We ran DFT (r2SCAN) on a Zn atom (bonded to 4 O; 2.86 Å from the defect) at interstitial H (charge -1; as H on metal; nearest metals In at 1.9 Å, In at 2.2 Å, Ga at 2.8 Å, Zn at 2.9 Å and In at 2.9 Å) in amorphous multicomponent oxide with In, Ga and Zn cations in a mole ratio of 3:1:1 (remark: such values missed their lab check; a learned potential made the glass; usually not the lowest form at this charge) and found that its quadrupole coupling C_Q of ⁶⁷Zn is -16.1 MHz and its field-gradient asymmetry η is 0.83. When a Zn atom (bonded to 5 O; 3.68 Å from the defect) at interstitial H (charge -1; as H on metal; nearest metals Zn at 1.6 Å, Ga at 2.2 Å, Ga at 2.6 Å, Ga at 3.0 Å and Zn at 3.1 Å) in amorphous multicomponent oxide with In, Ga and Zn cations in a mole ratio of 1:1:4 is calculated with DFT (r2SCAN) (remark: such values missed their lab check; a learned potential made the glass; usually not the lowest form at this charge; includes a lasting rearrangement of the glass), the quadrupole coupling C_Q of ⁶⁷Zn is 22.0 MHz and the field-gradient asymmetry η is 0.57.